DFT results

Within r²SCAN+rVV10, VZr2HfSe8 [P2/m] (remark: doubtful: it includes the strain energy of another functional's geometry) is found to have an energy of formation of -1.35 eV/atom.

Within PET-MAD-S 1.6 (machine-learned potential), ScSeF [P63mc] is found to have an energy of formation of -2.83 eV/atom.

Within HSE, ZrGe2 [P6/mmm] (remark: doubtful: it includes the strain energy of another functional's geometry) is found to have an energy of formation of -0.09 eV/atom.

Within SevenNet-0 (machine-learned potential), CoRbSe2 [C2/c] is found to have an energy of formation of -0.62 eV/atom.